| Formula | Symmetry | Theory | DOS within ~0.2 eV of EF [states/eV per atom] |
|---|---|---|---|
| rhombohedral Sn2Te3 | #166 | rVV10 | 0.608 |